With r2SCAN+D4, we obtain for Ga₂ZrI₆ (gallium zirconium iodide) in #148 a K_0 of 12 GPa.